formula & system & method & remark & result \\
\hline
pristine (100) surface of TiN & reaction CH3O3S* → CH3O2S* + O* at a full inhibitor layer of methanesulfonic acid (bound by MeSO3H → CH3SO3* + ½ H2; 5.6 per nm²), 1.78 nm² cell & r²SCAN+rVV10 & - & Bader charge of the reacting Ti atom at the transition state 2.01 e; Bader charge of the reacting S atom at the transition state 2.27 e; Bader charge of the reacting O atom at the transition state -0.89 e \\
clean Ru(0001) surface & reaction Ru(acac)3 → Ru(acac)2* + acac* (Ru(acac)3 = tris(acetylacetonato)ruthenium) at a full inhibitor layer of butanethiol (bound by BuSH → C4H9S* + ½ H2; 5.7 per nm²), 1.57 nm² cell, gas at 10 Pa & transition-state theory on rev-vdW-DF2//r²SCAN+rVV10 & not checked against measurements; a surface atom is drawn up, over an unknown barrier; from a constrained structure, not a true saddle; with estimated vibrations & log10 of the rate constant of the reaction from the adsorbed state in s⁻¹ (250 °C) -57.5 \\
a-HfO₂ with an OH site density of 6.7 sites/nm² & (cyclopentadienyl)tris(dimethylamido)hafnium adsorbed on a full inhibitor layer of trimethoxy(phenyl)silane (bound by SiPh(OMe)3 + H* → SiC8H11O2* + CH4O; 2.5 per nm²), less one molecule per cell,, 1.19 nm² cell, gas at 10 Pa & transition-state theory on rev-vdW-DF2//r²SCAN+rVV10 & not checked against measurements; one patch of a glass that a learned potential made; the reference layer relaxed to a lower form; with estimated vibrations & log10 of the equilibrium fractional coverage by the intact molecule, ignoring reactions (250 °C) -6.9 \\
bare W(110) & reaction WF6 → WF5* + F* at a full inhibitor layer of bis(dimethylamino)dimethylsilane (bound by SiMe2(NMe2)2 → SiC4H12N* + C2H6N*; 1.3 per nm²), 1.48 nm² cell & optB88-vdW//r²SCAN+rVV10 & not checked against measurements; other bonds change too; the inhibitors move aside, over an unknown barrier & reaction energy (from the separated reactants to the adsorbed products) -3.15 eV \\
amorphous Si₃N₄ surface with 4.3 NH₂ nm⁻² and 4.3 NH nm⁻² & reaction Ru(tmm)(CO)3 → Ru(tmm)(CO)2* + CO (Ru(tmm)(CO)3 = tricarbonyl(trimethylenemethane)ruthenium) at a full inhibitor layer of 1,2-ethanedithiol (bound by ethanedithiol + NH2* → C2H5S2* + NH3; 3.4 per nm²), 1.16 nm² cell & r²SCAN+rVV10 & one patch of a glass that a learned potential made; the reference layer relaxed to a lower form; the slab has a lower form & Bader charge of the reacting N atom at the transition state -1.97 e; Bader charge of the reacting Ru atom at the transition state 0.81 e; Bader charge of the reacting C atom at the transition state 1.18 e \\
α-cristobalite SiO₂(101) slab with 4.9 Si-H terminations per nm² of surface & reaction Ru(PhEt)(Et-chd) → RuC16H22(H)* (in which its Ru-C bond parts, with what it took from the surface in brackets; Ru(PhEt)(Et-chd) = (1-ethyl-1,4-cyclohexadiene)(ethylbenzene)ruthenium), 1.63 nm² cell & r²SCAN+rVV10 & this method missed its lab check on barriers; a lower path may exist & activation barrier (from the adsorbed state) 1.58 eV; transition-state energy (relative to the separated reactants) 0.95 eV \\
bare Cu(110) & reaction [C6H6N]* + MoCl5 → Cl* + [C6H6N]MoCl4* at a full inhibitor layer of aniline (bound by aniline → C6H6N* + ½ H2; 3.7 per nm²), 1.08 nm² cell, gas at 10 Pa & transition-state theory on optB88-vdW//r²SCAN+rVV10 & not checked against measurements; a lower path may exist; an unconfirmed saddle; each molecule is taken to wait as the bound ion; the adsorbed precursor is ionized, so this holds only at about one per cell; with estimated vibrations & log10 of the rate constant of the reaction from the adsorbed state in s⁻¹ (400 °C) 4.5 \\
distorted cubic TaN(100), bare & reaction C2H3O2* → C2H3O* + O* at a full inhibitor layer of acetic acid (bound by AcOH → C2H3O2* + ½ H2; 5.2 per nm²), 1.54 nm² cell & r²SCAN+rVV10 & a structure isn't fully relaxed; the ideal slab's distortion is peculiar to this cell & Bader charge of the reacting Ta atom at the transition state 2.50 e; Bader charge of the reacting C atom at the transition state 0.81 e; Bader charge of the reacting O atom at the transition state -0.97 e \\
native oxide of molybdenum, modeled as amorphous MoO₃ with 4.1 OH per nm² & H2O adsorbed on a full inhibitor layer of butylphosphonic acid (bound by BuPO3H2 + OH* → PC4H10O3* + H2O; 3.4 per nm²), 1.46 nm² cell & transition-state theory on optB88-vdW//r²SCAN+rVV10 & r2SCAN+rVV10 missed its lab check on layers' densities and losses; one patch of a glass that a learned potential made & Arrhenius activation energy of molecular desorption (250 °C) 0.37 eV; log10 of the rate constant of molecular desorption in s⁻¹ (150 °C) 11.1; log10 of the rate constant of molecular desorption in s⁻¹ (250 °C) 11.9; log10 of the rate constant of molecular desorption in s⁻¹ (350 °C) 12.5; log10 of the rate constant of molecular desorption in s⁻¹ (450 °C) 12.8 \\
pristine (110) surface of NiAl & reaction MoO2Cl2 → MoOCl2* + O* at a full inhibitor layer of butanethiol (bound by BuSH → C4H9S* + ½ H2; 6.5 per nm²), less one molecule per cell,, 0.92 nm² cell & optB88-vdW//r²SCAN+rVV10 & not checked against measurements; from a constrained structure, not a true saddle; the inhibitors move aside, over an unknown barrier; the reference layer relaxed to a lower form; the top may be a constrained point on the way into the layer & transition-state energy (relative to the separated reactants) -0.13 eV; shift of the transition-state energy by the inhibitor (inhibited less uninhibited surface, each at its best site) 1.68 eV \\
wurtzite CoO(0001) with 5.7 bridging OH per nm² (a model of cobalt's native oxide), carrying the product of MoOF4 → MoOF3* + F* & reaction MoOF3* + H2 → MoHOF2* + HF, 1.40 nm² cell & HSE06-D3(BJ)//r²SCAN+rVV10 & not checked against measurements; the precursor's own reaction is doubtful & reaction energy (from the separated reactants to the separated products, with the surface annealed) 0.86 eV \\
clean Pt(111) surface & reaction C2H3O2* + H2O → AcOH + OH* at a full inhibitor layer of acetic acid (bound by AcOH → C2H3O2* + ½ H2; 7.2 per nm²), 1.67 nm² cell & RPBE//r²SCAN+rVV10 & r2SCAN+rVV10 missed its lab check on layers' densities and losses; a higher saddle may lie on the way & transition-state energy (relative to the separated reactants) 0.79 eV \\
bare tetragonal W₂N(001), β-Mo₂N-type & reaction Ru(tmm)(CO)3 → C7H5O3Ru* + H* (by C-H scission, on the surface's metal atoms; Ru(tmm)(CO)3 = tricarbonyl(trimethylenemethane)ruthenium), 1.46 nm² cell & optB88-vdW//r²SCAN+rVV10 & r2SCAN+rVV10 missed its lab check on barriers; its electronic state is in doubt; the slab has a lower form & transition-state energy (relative to the separated reactants) -3.56 eV \\